CaTiGeO5 in No. 15 by r2SCAN → cell volume per atom 12.1 Å3/atom
CaLaGa3OS6 in No. 4 by HSE06 → highest Γ-point phonon frequency without LO–TO splitting (HSE06) 647 cm⁻¹, Raman scattering efficiency of the strongest peak in the 150–450 cm⁻¹ range (HSE06) 277.8 10⁻⁹ per cm and steradian, total Raman dS/dΩ (HSE06, non-LO modes, 150–450 cm⁻¹) 1085.8 10⁻⁹ per cm and steradian, fraction of the full spectrum's integrated Raman intensity due to the strongest line from 150 to 450 cm⁻¹, calculated with HSE06 20 %, HSE06 phonon frequency ω of the strongest Raman-active mode with 150 < ω < 450 cm⁻¹ 322 cm⁻¹